Task: estimate the HSE result for orthorhombic Zr3Co3Zn2Hg [No. 38] (ordering with Amm2 symmetry, 50% of pairs unlike).
Answer: calculated energy band gap 0.00 eV